At the r²SCAN level, CaZrO3 in R3c shows a hole mass (harmonic mean over directions) of 2.299 m_e. At the WC level, AgCuAl2Te4 in I-42m shows a hole mass (harmonic mean over directions) of 0.199 m_e. According to rVV10, ordered W0.2Mo0.8S2 in Cm, monoclinic has a hole mass (harmonic mean over directions) of 0.732 m_e, a shear modulus (Hill average) of 36.48 GPa, a Young's modulus (Hill average) of 90.46 GPa and a Poisson's ratio (Hill average) of 0.240. According to r2SCAN+SOC, MgCu2SiSe3Te in Cm, monoclinic has a hole mass (harmonic mean over directions) of 0.369 m_e.